Calculated properties

tetragonal Cd1 Mg1 Se4 Zn2 [I-4, no. 82]
functional: r²SCAN
net moment: 0.00 μB/atom

tetragonal Ba4 O16 Te1 W3 [P-4, no. 81]
functional: r²SCAN
net moment: 0.00 μB/atom

tetragonal Cl1 In1 [I-42m, no. 121]
functional: r2SCAN+rVV10
net moment: 0.00 μB/atom

tetragonal Ru2 Si2 Th1 [I4/mmm, no. 139]
functional: r2SCAN+rVV10
net moment: 0.00 μB/atom

cubic Fe3 N4 Zn1 [P-43m, no. 215]
functional: r²SCAN
net moment: 0.00 μB/atom

triclinic As3 Cs2 Sb3 Te1 [P-1, no. 2]
functional: r2SCAN+rVV10
net moment: 0.00 μB/atom

monoclinic C3 Cr2 Y2 [C2/m, no. 12]
functional: r²SCAN
net moment: 0.00 μB/atom

rhombohedral O12 Sb2 W3 [R32, no. 155]
functional: r2SCAN+U+rVV10
net moment: 0.00 μB/atom

rhombohedral Cl14 Ni14 Rb1 Si14 Y21 [R-3, no. 148]
functional: r2SCAN+rVV10
net moment: 0.00 μB/atom

monoclinic Au1 O6 Ru1 Ti1 [P2/m, no. 10]
functional: r²SCAN
remark: the magnetic order is undecided
net moment: 0.00 μB/atom

triclinic In32 S32 Sn7 Te1 [P1, no. 1]
functional: HSEsol
net moment: 0.00 μB/atom

cubic Ir1 Sn2 [Im-3m, no. 229]
functional: r²SCAN
remark: the magnetic order is undecided
net moment: 0.00 μB/atom